threefold-coordinated N with a dangling bond (bonded to three Ga) near the Si3N4/GaN(1-100) interface, 1.1 Å inside the GaN at interface 2, Fermi level at GaN VBM, against molecular H2
functional: HISS
remark: one site in one model; not checked against measurements
formation energy in charge state 0, referenced to the H-passivated site: 2.48 eV
formation energy in charge state -1, referenced to the H-passivated site: 4.51 eV

a Si dangling bond (backed by two O and one Ge) near the interface of SiO2 on Ge(001), 1.1 Å into the amorphous SiO2 from interface 2, Fermi level at the VBM of Ge, against H2 molecules
functional: HISS
remark: one site in one model; a nearby site is lower; a lower state of another sort isn't counted; not checked against measurements
formation energy in charge state 0, referenced to the H-passivated site: 1.61 eV